First-principles data

According to DFT-r2SCAN, a C49-TiSi2 contact on SiGe (110) has an interfacial energy of 1.32 J/m².
According to DFT-r2SCAN, an YGa6 contact on SiGe (001) has an interfacial energy of 0.37 J/m².
At the DFT-r2SCAN level, a WIr contact on AlGaN2 (000-1) shows an interfacial energy of 2.32 J/m².
At the DFT-r2SCAN level, an Y2In contact on SiGe (110) shows an interfacial energy of -0.94 J/m².
At the DFT-r2SCAN level, a Ni2Si contact on Si (110), with Al segregation shows an interfacial energy of 0.77 J/m².
At the DFT-r2SCAN level, a Ti3SiC2 contact on SiGe (110) shows an interfacial energy of 0.85 J/m².
According to DFT-r2SCAN, a CaAg contact on AlN (0001) has an interfacial energy of 1.43 J/m².
According to DFT-r2SCAN, a CaAg contact on BP (001) has an interfacial energy of -0.15 J/m².
According to DFT-r2SCAN, a Ta contact on CdTe (110) has an interfacial energy of 0.95 J/m².
According to DFT-r2SCAN, VPd3 on 6H-SiC(000-1) has an interfacial energy of 0.93 J/m².
At the DFT-r2SCAN level, an YSi contact on Si (111), with F segregation shows an interfacial energy of -0.69 J/m².
At the DFT-r2SCAN level, NbAu2 on c-BN(001) shows an interfacial energy of 4.24 J/m².
According to DFT-r2SCAN, Lu on CdS(000-1) has an interfacial energy of -4.35 J/m².
According to DFT-r2SCAN, a ZrH contact on 3C-SiC (001) has an interfacial energy of 0.87 J/m².
At the DFT-r2SCAN level, a Li contact on diamond (001) shows an interfacial energy of 2.53 J/m².
According to DFT-r2SCAN, RuB2 on AlGaAs2(110) has an interfacial energy of 1.10 J/m².
According to DFT-r2SCAN, a VB2 contact on AlGaN2 (0001) has an interfacial energy of 2.24 J/m².
According to DFT-r2SCAN, a ZrNi contact on Ge (001) has an interfacial energy of 0.06 J/m².
At the DFT-r2SCAN level, NbCrN on InP(001) shows an interfacial energy of 0.27 J/m².
According to DFT-r2SCAN, a Mg2Cu contact on GaN (10-10) has an interfacial energy of 0.73 J/m².
According to DFT-r2SCAN, Gd5Si3 on Si(111), with segregated Sc has an interfacial energy of -0.22 J/m².
At the DFT-r2SCAN level, Li on GaN(10-10) shows an interfacial energy of -0.13 J/m².
According to DFT-r2SCAN, a Mo5Si3 contact on AlSb (110) has an interfacial energy of 1.41 J/m².
According to DFT-r2SCAN, a TiIr3 contact on InP (001) has an interfacial energy of 0.72 J/m².